First-principles data

Formula  Space group  Case  Functional  Remark  E_form [eV/atom]
rhombohedral In3Ga2P5  R3m, #160  -  PBEsol  -  -0.3
tetragonal KLaHf2Se6  P4/mmm, #123  -  WC  doubtful: it includes the strain energy of another functional's geometry  -1.3
trigonal Ni2CuSn  P3m1, #156  -  revPBE  doubtful: it includes the strain energy of another functional's geometry  0.0
rhombohedral GaAlP2  R3m, #160  R3m-ordered, unlike-pair fraction 38%  MACE-MPA-0 (machine-learned potential)  -  -0.5